First-principles data

r2SCAN+rVV10 gives Si(100) slab with HBr uptake of 6.8 molecules per square nanometre, built from the bare p(2×2) surface with buckled dimers (surface unit cell of 1.18 nm²) (remark: a rebuilt layer, which a real surface needn't reach) a mean Br-Si bond length (added Br bonded to 1 Si) of 2.220 Å.